First-principles data

bare cubic TaN(100), distorted, reaction RuCpEt(CO)2 → C9H9O2Ru* + H* (by C-H scission, on the surface's metal atoms; RuCpEt(CO)2 = dicarbonyl(cyclopentadienyl)(ethyl)ruthenium), 1.54 nm² cell, gas at 10 Pa by transition-state theory on rev-vdW-DF2//r2SCAN+rVV10 (remark: this method missed its lab check on sticking probabilities; a structure isn't fully relaxed; its electronic state is in doubt; the ideal slab's distortion is peculiar to this cell; with estimated vibrations) => log10 of the surface reaction rate constant relative to the adsorbed state, k in s⁻¹, T = 250 °C 0.7
clean W(110), reaction Hf(NMe2)4 → Hf(NMe2)3* + NMe2* (Hf(NMe2)4 = tetrakis(dimethylamido)hafnium) at a full inhibitor layer of butyltrihydroxysilane (bound by Si(nBu)(OH)3 → SiC4H11O3* + ½ H2; 5.4 per nm²), at a gas pressure of 10 Pa, in a 1.48 nm² simulation cell by transition-state theory on rev-vdW-DF2//r2SCAN+rVV10 (remark: not checked against measurements; a surface atom is drawn up, over an unknown barrier; from a constrained structure, not a true saddle; its electronic state is in doubt; with estimated vibrations) => log10 of the surface reaction rate constant relative to the adsorbed state, k in s⁻¹, T = 250 °C -118.7
bare TiN(100), reaction [C4H9S]* + Ru(EtCp)(NC4H4) → EtCp* + [C4H9S]Ru(NC4H4) (Ru(EtCp)(NC4H4) = (ethylcyclopentadienyl)(pyrrolyl)ruthenium) at a full inhibitor layer of butanethiol (bound by BuSH → C4H9S* + ½ H2; 5.6 per nm²), less one molecule per cell,, 1.78 nm² cell, gas at 10 Pa by transition-state theory on rev-vdW-DF2//r2SCAN+rVV10 (remark: not checked against measurements; from a constrained structure, not a true saddle; its electronic state is in doubt; the reference layer relaxed to a lower form; with estimated vibrations) => log10 of the surface reaction rate constant relative to the adsorbed state, k in s⁻¹, T = 250 °C -31.1
amorphous Al2O3 with 7.2 OH per nm², reaction Ru(dmpd)2 → Ru(dmpd)* + dmpd* (Ru(dmpd)2 = bis(2,4-dimethylpentadienyl)ruthenium), 2.22 nm² cell, gas at 10 Pa by transition-state theory on rev-vdW-DF2//r2SCAN+rVV10 (remark: this method missed its lab check on sticking probabilities; a higher saddle may lie on the way; an approximate top, which may be no true saddle; one patch of a glass that a learned potential made; other bonds change too; the slab has a lower form; with estimated vibrations) => log10 of the surface reaction rate constant relative to the adsorbed state, k in s⁻¹, T = 250 °C -14.7
a-HfO2 (6.7 OH/nm²), reaction [C6H6N]* + Hf(NO3)4 → NO3* + [C6H6N]Hf(NO3)3 at a full inhibitor layer of aniline (bound by aniline + OH* → C6H6N* + H2O; 4.2 per nm²), less one molecule per cell,, at a gas pressure of 10 Pa, in a 1.19 nm² simulation cell by transition-state theory on HSE06-D3(BJ)//r2SCAN+rVV10 (remark: not checked against measurements; from a constrained structure, not a true saddle; one patch of a glass that a learned potential made; with estimated vibrations) => log10 of the surface reaction rate constant relative to the adsorbed state, k in s⁻¹, T = 250 °C -0.2
hydroxylated wurtzite ZnO(0001) (5.6 bridging OH/nm²), reaction Ru(EtCp)2 → Ru(EtCp)* + EtCp* (Ru(EtCp)2 = bis(ethylcyclopentadienyl)ruthenium) at a full inhibitor layer of aniline (bound by aniline + OH* → C6H6N* + H2O; 4.9 per nm²), at a gas pressure of 10 Pa, in a 1.44 nm² simulation cell by transition-state theory on optB88-vdW//r2SCAN+rVV10 (remark: not checked against measurements; from a constrained structure, not a true saddle; the polar slab has an unscreened field; with estimated vibrations) => log10 of the surface reaction rate constant relative to the adsorbed state, k in s⁻¹, T = 250 °C -78.9
α-cristobalite SiO2(101) with 4.9 Si-H per nm², reaction Si-H* + Hf(NEtMe)4 → Si-Hf(NEtMe)3* + HNEtMe (Hf(NEtMe)4 = tetrakis(ethylmethylamido)hafnium), 1.63 nm² cell, gas at 10 Pa by transition-state theory on HSE06-D3(BJ)//r2SCAN+rVV10 (remark: r2SCAN+rVV10 missed its lab check on sticking probabilities; with estimated vibrations) => log10 of the surface reaction rate constant relative to the adsorbed state, k in s⁻¹, T = 250 °C -4.0
clean Ru(0001), reaction Ru(tmm)(CO)3 → C7H5O3Ru* + H* (by C-H scission; Ru(tmm)(CO)3 = tricarbonyl(trimethylenemethane)ruthenium) at a full inhibitor layer of 1-octanethiol (bound by OctSH → C8H17S* + ½ H2; 5.7 per nm²), less one molecule per cell,, at a gas pressure of 10 Pa, in a 1.57 nm² simulation cell by transition-state theory on optB88-vdW//r2SCAN+rVV10 (remark: not checked against measurements; a higher saddle may lie on the way; from a constrained structure, not a true saddle; the inhibitors move aside, over an unknown barrier; the reference layer relaxed to a lower form; the top may be a constrained point on the way into the layer; with estimated vibrations) => log10 of the surface reaction rate constant relative to the adsorbed state, k in s⁻¹, T = 250 °C -1.8
amorphous RuO2 film on Ru(0001) bearing 3.8 OH/nm² (model of the native oxide on Ru), reaction O-H* + Ru(tmm)(CO)3 → O-Ru(CO)3(tmm·H)* (Ru(tmm)(CO)3 = tricarbonyl(trimethylenemethane)ruthenium) at a full inhibitor layer of acetylacetone (enol) (bound by Hacac + OH* → C5H7O2* + H2O; 2.5 per nm²), at a gas pressure of 10 Pa, in a 1.57 nm² simulation cell by transition-state theory on rev-vdW-DF2//r2SCAN+rVV10 (remark: not checked against measurements; its electronic state is in doubt; one patch of a glass that a learned potential made; with estimated vibrations) => log10 of the surface reaction rate constant relative to the adsorbed state, k in s⁻¹, T = 250 °C -8.0
bare Mo(110), reaction InCp → In* + C5H5* (InCp = (cyclopentadienyl)indium) at a full inhibitor layer of (dimethylamino)trimethylsilane (bound by SiMe3(NMe2) → SiC5H14N* + ½ H2; 2.0 per nm²), 1.54 nm² cell, gas at 10 Pa by transition-state theory on optB88-vdW//r2SCAN+rVV10 (remark: not checked against measurements; a higher saddle may lie on the way; from a constrained structure, not a true saddle; the inhibitors move aside, over an unknown barrier; the top may be a constrained point on the way into the layer; with estimated vibrations) => log10 of the surface reaction rate constant relative to the adsorbed state, k in s⁻¹, T = 250 °C 5.5
clean Cu(111), reaction AlHMe2 → AlHMe* + Me* (AlHMe2 = hydridodimethylaluminium) at a full inhibitor layer of butanethiol (bound by BuSH → C4H9S* + ½ H2; 6.1 per nm²), at a gas pressure of 10 Pa, in a 1.48 nm² simulation cell by transition-state theory on optB88-vdW//r2SCAN+rVV10 (remark: not checked against measurements; from a constrained structure, not a true saddle; the inhibitors move aside, over an unknown barrier; the top may be a constrained point on the way into the layer; with estimated vibrations) => log10 of the surface reaction rate constant relative to the adsorbed state, k in s⁻¹, T = 250 °C -6.6
Co native oxide surface model: wurtzite CoO(0001), 5.7 OH/nm², all bridging, reaction O-H* + Ru(PhEt)(Et-chd) → O-Ru(PhEt)(Et-chd·H)* (Ru(PhEt)(Et-chd) = (1-ethyl-1,4-cyclohexadiene)(ethylbenzene)ruthenium), at a gas pressure of 10 Pa, in a 1.40 nm² simulation cell by transition-state theory on rev-vdW-DF2//r2SCAN+rVV10 (remark: this method missed its lab check on sticking probabilities; a lower path may exist; crowded by its periodic images; this method nearly closes the oxide's gap; with estimated vibrations) => log10 of the surface reaction rate constant relative to the adsorbed state, k in s⁻¹, T = 250 °C 2.0